Simulation summary

Task: estimate the ωB97M-V/SMD//B3LYP-D4 result for Mo–N bond cleavage in MoO2(OH)-NHMoO2OH (a cluster model of the oxidized molybdenum nitride surface) by F⁻ in aqueous solution (plus 3 explicit H2O, etchant conc. 1 M, route beginning with attachment of the incoming group to the metal) (remark: this method missed its lab check; includes the metal's uptake of water; the metal may hold too few waters; forms with a further bridge, which can be much lower, were left out).
Answer: electronic energy of the reactant complex relative to the separated reactants -107.2 kJ/mol, electronic energy of the first transition state relative to the separated reactants (Mo-F forms and H transfer) -110.4 kJ/mol, electronic energy of the intermediate relative to the separated reactants (with the bond whole and a new group other than water on the metal) -141.4 kJ/mol, electronic energy of the second transition state relative to the separated reactants (Mo-N breaks) -108.9 kJ/mol and electronic energy of the product complex relative to the separated reactants -187.6 kJ/mol

Task: estimate the B3LYP-D4/C-PCM result for Si(OH)3-GeH3 + H2O + NH3 (aq), TS3 of Si-Ge hydrolysis, SiGe cluster model (3 further explicit waters, etchant at 1 mol/L, associative path; at this point: Si-Ge breaks).
Answer: Si-Ge distance (bond to the leaving group) 2.963 Å and magnitude of the imaginary frequency 145 cm-1

Q: What does r²SCAN give for an O atom (bonded to 3 In; 3.26 Å from the defect) at interstitial H (charge -1; as a hydroxyl; nearest metals Ga at 2.4 Å, In at 2.6 Å, In at 2.7 Å, In at 2.8 Å and In at 2.9 Å) in amorphous In-Ga oxide (In:Ga = 3:1) (remark: not checked against measurements; a learned potential made the glass; metals trap two of the electrons, and in HSE06 such forms are almost never as stable as charge +1; includes a lasting rearrangement of the glass; without the cell's charged background, about 0.2 eV higher per unit of positive charge; with the core hole its sign may differ)?
A: The initial-state O 1s binding-energy shift (relative to its element's mean in the defect-free film) is -0.55 eV and the initial-state O 1s binding-energy shift (relative to the same atom without the defect) is 0.13 eV.

Q: What does GGA-PBEsol give for a 5-atom zinc nucleus on the surface of monolayer MoSe2 (unreacted with the surface) (remark: the same calculation in r2SCAN+rVV10 missed its lab check; a larger cell may hold a lower, longer shape)?
A: The energy of the heaped or upright form less the flat-lying form is 0.09 eV.

Task: estimate the HSE result for C on Si's site next to P on Si's site in 4H-SiC in P63mc (on the quasi-cubic site of Si and the quasi-cubic site of Si, net spin 1 μB at charge 0 and 0 μB at charge -1) (remark: one charge is never the lowest (negative U); such barriers missed their lab check, and real ones can be far lower).
Answer: classical capture barrier from the configuration-coordinate curves (electron capture at charge 0) 0.07 eV, Marcus capture barrier (electron capture at charge 0) 0.08 eV and Marcus capture barrier (hole capture at charge -1) 1.97 eV

Task: estimate the GGA-PBEsol result for copper atoms randomly occupying tantalum lattice sites in cubic elemental tantalum in Im-3m, no. 229 (6.0 for every 100 atomic sites of the perfect crystal).
Answer: shortest distance from Cu to the nearest Cu 2.69 Å, shortest distance from Cu to the nearest Ta 2.70 Å and shortest distance from Ta to the nearest Ta 2.74 Å

Q: What does RPBE//rev-vdW-DF2 give for SiH3N(CH3)2* → N(CH3)2* + SiH3* on Si-terminated Mo3Si(110) with 8.9 preadsorbed Si atoms/nm² (simulation cell of 1.35 nm² in the surface plane)?
A: The energy of the transition state relative to the gas-phase reactant is 0.36 eV.

Task: estimate the DD-PBE0 on HSE06 geometries result for a nearest-neighbor In_Ga–Zn_Ga pair in β-gallium sesquioxide (charge 0, spin 1/2, on the Ga site with 4 O at a mean 1.84 Å and the Ga site with 6 O at a mean 2.00 Å, about Cs symmetry, nucleus: Ga with 4 O at 1.83 to 1.87 Å, 4.44 Å from the atom with the most spin, mean of 2 alike) (remark: the sign means little, as η is near 1).
Answer: quadrupole coupling eQVzz/h of ⁶⁹Ga -15.2 MHz